First-principles data

| formula | system | method | remark | result |
|---|---|---|---|---|
| amorphous SiO2 surface with an OH density of 4.1 nm⁻² | MoO2Cl2 adsorbed on a full inhibitor layer of pyridine (bound by pyridine → pyridine*; 2.1 per nm²), less one molecule per cell,, 1.45 nm² cell, gas at 10 Pa | transition-state theory on HSE06-D3(BJ)//r2SCAN+rVV10 | not checked against measurements; one patch of a glass that a learned potential made; the slab has a lower form; with estimated vibrations | log10 of the equilibrium fractional coverage by the intact molecule, ignoring reactions (400 °C) -5.6 |
| amorphous Si3N4 surface with 4.3 NH2 nm⁻² and 4.3 NH nm⁻² | MoCl5 adsorbed on a full inhibitor layer of hexafluoroacetylacetone (enol) (bound by Hhfac + NH2* → C5HO2F6* + NH3; 1.7 per nm²), less one molecule per cell,, 1.16 nm² cell, gas at 10 Pa | transition-state theory on rev-vdW-DF2//r2SCAN+rVV10 | not checked against measurements; one patch of a glass that a learned potential made; the slab has a lower form; with estimated vibrations | log10 of the equilibrium fractional coverage by the intact molecule, ignoring reactions (400 °C) -5.8 |
| clean W(110) | bis(cyclopentadienyl)dihydridomolybdenum adsorbed on a full inhibitor layer of butanethiol (bound by BuSH → C4H9* + S* + ½ H2; 2.7 per nm²), 1.48 nm² cell, gas at 10 Pa | transition-state theory on rev-vdW-DF2//r2SCAN+rVV10 | not checked against measurements; with estimated vibrations | log10 of the equilibrium fractional coverage by the intact molecule, ignoring reactions (250 °C) -7.8 |